Computed values

As₅Ge₁₅Sb₇Se₇₃ glass by r2SCAN (remark: a learned potential made the glass) => ε_s 11.069
Zr₀.₅₇Ba₀.₃₃Ti₀.₁O₁.₆₇ glass by r2SCAN (remark: a learned potential made the glass) => ε_s 18.041
La₀.₅₈Hf₀.₃₆Si₀.₀₆O₁.₇₁ glass by r2SCAN (remark: a learned potential made the glass) => ε_s 21.900
amorphous Hf61Ta33Nb6 oxide by r2SCAN (remark: a learned potential made the glass) => ε_s 17.887
Hf₀.₃₉Al₀.₃₄Si₀.₂₇O₁.₈₃ glass by r2SCAN (remark: a learned potential made the glass) => ε_s 10.074
Sn₀.₃₇Zn₀.₃₂Al₀.₃₁O₁.₅₂₅ glass by r2SCAN (remark: a learned potential made the glass) => ε_s 12.433
amorphous In51Sn32Ga17 oxide by r2SCAN (remark: a learned potential made the glass) => ε_s 14.086
Si₀.₆₄B₀.₁₈Mg₀.₁₈O₁.₇₃ glass by r2SCAN (remark: a learned potential made the glass) => ε_s 4.655
amorphous Si58Ca34Al8 oxynitride with 32% N by r2SCAN (remark: a learned potential made the glass) => ε_s 9.379
Si₀.₉₁B₀.₀₉OxNy glass (N/(N+O) = 0.55) by r2SCAN (remark: a learned potential made the glass) => ε_s 6.256
Ta₀.₅₈Si₀.₂₉Zr₀.₁₃O₂.₂₉ glass by r2SCAN (remark: a learned potential made the glass) => ε_s 12.940
amorphous Hf68Ta20Si12 oxide by r2SCAN (remark: a learned potential made the glass) => ε_s 14.932
C₀.₃₈H₀.₃₃Si₀.₂₉ glass (ρ = 2.379 g/cm³) by r2SCAN (remark: a learned potential made the glass) => ε_s 7.474
Ge₃₃Se₂₈Te₃₉ glass by r2SCAN (remark: a learned potential made the glass) => ε_s 17.574
amorphous In89Sn11 oxide by r2SCAN (remark: a learned potential made the glass) => ε_s 15.644
amorphous Ge25Se63Te12 by r2SCAN (remark: a learned potential made the glass) => ε_s 9.747